Calculated properties

Calculations on Al₃Co₂Pt (space group P3̄m1, no. 164) with r2SCAN yield a shear modulus of 102 GPa and a Young's modulus of 257 GPa.

With r2SCAN, we obtain for Ba₃Cu₂KLi₂Po₂Te₆ (space group Cmm2, no. 35) a shear modulus of 18 GPa and a Young's modulus of 47 GPa.

Calculations on B₉C₂N₉ (space group R3m, no. 160) with r2SCAN yield a shear modulus of 413 GPa and a Young's modulus of 920 GPa.

Calculations on tetragonal GeS2 (space group I-42d) with r2SCAN+rVV10 yield a shear modulus of 17 GPa and a Young's modulus of 42 GPa. In the lab, GeS2 (amorphous) shows a shear modulus of 8.9 GPa and a Young's modulus of 20 GPa.

With r2SCAN+rVV10, we obtain for ScBeAsS (space group P3m1) a shear modulus of 59 GPa and a Young's modulus of 145 GPa.

Calculations on MgNiO₂ (space group P4/mmm, no. 123) with r2SCAN+U yield a shear modulus of 124 GPa and a Young's modulus of 305 GPa.

With r2SCAN, we obtain for MnFe (space group P4/mmm) a shear modulus of 66 GPa and a Young's modulus of 169 GPa.

Calculations on Ni₂O₃ (space group C2/m, no. 12) with r2SCAN+U yield a shear modulus of 74.9 GPa and a Young's modulus of 190 GPa.

With r2SCAN, we obtain for GdRu₂Sb (space group Fm3̄m, no. 225) a shear modulus of 80 GPa and a Young's modulus of 207 GPa.

With r2SCAN, we obtain for CsNi₂P₂ (space group C2/m, no. 12) a shear modulus of 27 GPa and a Young's modulus of 70 GPa.

Calculations on B₆MoTiV (space group P6mm, no. 183) with r2SCAN yield a shear modulus of 228 GPa and a Young's modulus of 542 GPa.

Calculations on AlB₂N₂Ti₂ (space group R3̄m, no. 166) with r2SCAN yield a shear modulus of 229 GPa and a Young's modulus of 535 GPa.